DFT results

Q: What does r²SCAN with HSE06's shift give for amorphous Ge31Te49Se20 (remark: a learned potential made the glass)?
A: The real part of the refractive index at 1550 nm is 3.754.

Q: What does r²SCAN+rVV10 give for a-ZrO2-SiO2-HfO2 (32 mol% SiO2 and 17 mol% HfO2, balance ZrO2) (remark: a learned potential made the glass)?
A: The mass density (ρ) is 5.045 g/cc, the elastic modulus is 101 GPa, the average cation CN is 5.52, the avg. bond length is 2.007 Å and the energy of formation ΔEf is -3.41 eV/atom.

Q: What does r²SCAN with HSE06's shift give for a-Si0.59Al0.35Y0.06O0.72N0.72 (remark: a learned potential made the glass)?
A: The calculated Tauc gap is 4.98 eV and the real part of the refractive index at 633 nm is 1.865.

Q: What does DFT-r2SCAN give for a-Se59Ge41 (remark: a learned potential made the glass)?
A: The static k value is 13.6.

Task: estimate the r²SCAN+rVV10 result for a-Si0.73Ba0.15La0.12O0.99N0.53 (remark: a learned potential made the glass).
Answer: mass density (ρ) 3.822 g/cc, elastic modulus 103 GPa, average cation CN 5.00, avg. bond length 2.129 Å and energy of formation ΔEf -2.46 eV/atom

Task: estimate the r²SCAN with HSE06's shift result for a-SiO2-B2O3-CaO (28.9 mol% CaO and 15.6 mol% B2O3, balance SiO2) (remark: a learned potential made the glass).
Answer: calculated Tauc gap 6.80 eV and real part of the refractive index at 633 nm 1.549

Q: What does DFT-r2SCAN give for a-ZnO-WO3-In2O3 (21.4 mol% WO3 and 7 mol% In2O3, balance ZnO) (remark: a learned potential made the glass)?
A: The static k value is 15.4.

Task: estimate the r²SCAN+D3 result for a-Se64.5As24Ge11.5 (remark: a learned potential made the glass).
Answer: per-atom formation energy -0.0793 eV/atom

Q: What does DFT-r2SCAN give for a-Se39Ge25Sb20Te16 (remark: a learned potential made the glass)?
A: The static k value is 25.5.

Task: estimate the r²SCAN+rVV10 result for a-B2O3-SiO2 (35.1 mol% B2O3, balance SiO2) (remark: a learned potential made the glass).
Answer: mass density (ρ) 2.117 g/cc, elastic modulus 42.9 GPa, average cation CN 3.47, avg. bond length 1.506 Å and energy of formation ΔEf -2.75 eV/atom

Q: What does r²SCAN with HSE06's shift give for amorphous In53Sn47 oxide (remark: a learned potential made the glass)?
A: The real part of the refractive index at 633 nm is 2.110.

Task: estimate the a learned potential result for a-Si0.35Mg0.34Al0.25Ti0.06O0.77N0.51.
Answer: mass density (ρ) 2.901 g/cc, atomic number density ρ0 84.42 atoms/nm³ and average cation coordination 4.347